r²SCAN predicts that the Ti-Al compound Ti3Al (I4/mmm, tetragonal) has a mean energy for a set of vacant lattice sites of 2.33 eV.
r²SCAN predicts that RbCuGeS3 (C2/c) has a G-modulus of 16 GPa and an E of 42 GPa.
r²SCAN gives the (01-12) facet of CsNO2 (P3_121, trigonal) an ionisation energy of 4.77 eV.
HSE06 gives BiVWO7 (bismuth vanadium tungsten oxide) (P-1, triclinic) a calculated smallest valence-to-conduction band separation at the same k-point of 0.07 eV.
r2SCAN+D4 gives LaGaC6 (lanthanum gallium carbide) (C2/m, monoclinic) (no spin) a density of 4.67 g/cm^3 and a DOS at E_F of 0.117 per eV per atom.
r²SCAN gives the (10-14) facet of ZnScAlO4 (zinc scandium aluminum oxide) (R3m, rhombohedral) a surface energy σ of 1.58 J m-2.
r²SCAN gives the (0 1 0) facet of ordered Sn0.75Ge0.25O2 (C2/c, monoclinic) a surface energy σ of 1.48 J m-2.
r²SCAN gives Ti3TaNbC4N (Cm, monoclinic) a total magnetic moment per atom of 0.00 μB/atom.
optB86b-vdW gives N2O (Pnma) a calculated band gap of 5.89 eV.
r2SCANh gives Cu15BeB16PSe31 (P1, triclinic) a cell volume per atom of 16.7 Å3/atom.
r²SCAN predicts that the (10-11) facet of Mg2Al6B2C5 (R-3c, rhombohedral) (remark: may be polar) has a surface energy σ of 1.62 J m-2.
r2SCAN+rVV10 gives NaCaAlH2F4 (P321, trigonal) a bulk modulus of 55 GPa.
r2SCAN+rVV10 gives the (0 0 1) facet of Rb2ZnCl4 (rubidium zinc chloride) (Pnma, orthorhombic) a surface energy σ of 0.18 J m-2.
r2SCAN+rVV10 predicts that CuInZrSe2S (Pnma) has an E_f of -1.01 eV/atom.
PBEsol gives the (1 0 3) facet of ThCr2Si2-type SrCo2Si2 (no spin) a vacuum work function of 3.58 eV.
r²SCAN gives KSr2Y2ZrSb2S2Cl (P4/nmm, tetragonal) a total magnetic moment per atom of 0.00 μB/atom.
r²SCAN predicts that the (0001) facet of Ge2Nb7N6 (P-6m2, hexagonal) has a vacuum work function of 5.61 eV.
r²SCAN predicts that Nb6BiTe (niobium bismuth telluride) (Pm-3, cubic) has a density of 9.90 g/cm^3, an energy relative to competing phases of 8 meV/atom, a cohesive energy of 5.51 eV/atom and a DOS at E_F of 0.42 per eV per atom.
r2SCAN+rVV10 gives the (001) surface of Pa2GeSe (I41/amd) a surface energy σ of 1.26 J m-2.
r²SCAN gives BeGaAlSiN4 (I-4, tetragonal) a density of 4.12 g/cm^3, an energy relative to competing phases of 31 meV/atom and a cohesive energy of 5.50 eV/atom.
HSE06 gives kyanite-type Al2GeO5 a calculated band gap of 6.04 eV.
HSE06 predicts that La6XeO12 (R-3) has a calculated band gap of 2.43 eV.
r²SCAN gives MnRuGa2 (I4/mmm) a calculated band gap of 0.00 eV.
r²SCAN gives the Li-Ni-Al compound LiNiAl2 (P4/mmm, tetragonal) a calculated band gap of 0.00 eV.
r2SCANh gives Li5Zn2N3 (lithium zinc nitride) (R-3m, rhombohedral) an E_f of -0.43 eV/atom.
r²SCAN gives La6CrO12 (lanthanum chromium oxide) (R-3, rhombohedral) an E_f of -3.24 eV/atom.
r²SCAN predicts that CsCl-type IrGa has a bulk modulus of 246 GPa.
Measurements on AgCl (Fm-3m) find a smallest direct gap of 5.15 eV (single crystal, direct transition at zone centre). HSE06 gives B3 AgCl a calculated smallest valence-to-conduction band separation at the same k-point of 2.68 eV.
r2SCAN+rVV10 gives Li2Mg5In2O9 (lithium magnesium indium oxide) (Cm, monoclinic) a G-modulus of 108 GPa and an E of 264 GPa.
r²SCAN gives MgGa2SiP4 (Pmn2_1, orthorhombic) a G-modulus of 46 GPa and an E of 116 GPa.
r²SCAN gives ZnBeSe2 (zinc beryllium selenide) (Pmn2_1, orthorhombic) an E_f of -0.86 eV/atom.
HSE06 predicts that Ca12Si3O16(OH)4 (P-4, tetragonal) has a calculated smallest valence-to-conduction band separation at the same k-point of 5.75 eV.